Simulation summary

Crystal; Space group; Case; Theory; Remark; Result
LiMgInO₃; No. 44; substitutional N on the O site (N_O) (site 3 of 3), 1 in 15; GGA-PBEsol; doubtful; calculated largest energy gap near the Fermi level 1.556 eV
Heusler GdPd₂In; -; (110) surface, 4.8 Å film; GGA-PBEsol; -; surface energy γ 0.95 J/m2
ZrCu₂Sn; No. 194; neutral antisite Cu on the Sn sublattice (Cu_Sn), 32-atom cell, from the pure elements; r²SCAN; -; formation energy E_f 0.44 eV
Cs2AsF5; I4mm; -; MS-PBEl; doubtful: it includes the strain energy of another functional's geometry; formation energy per atom -2.41 eV atom⁻¹
La₅P₄S; No. 139; -; GGA-PBEsol; -; "density of states within about 0.2 eV of the Fermi energy 0.215 states/eV per atom; Voigt–Reuss–Hill shear modulus 46.79 GPa; Hill-averaged Young's modulus 117.7 GPa; elastic tensor component C11 139.8 GPa; elastic tensor component C12 75.45 GPa; elastic tensor component C13 27.10 GPa"
Ba3Au; -; (11-20) film, about 14 Å thick; HSE; -; density of states within about 0.2 eV of the Fermi energy 1.055 states/eV per atom
La₄Ir₂Rh; No. 12; -; PET-OMat-S (machine-learned potential); -; formation energy per atom -0.69 eV atom⁻¹
TiPtSi₂; No. 31; (010) surface, 11.1 Å film; r²SCAN; -; vacuum work function 3.97 eV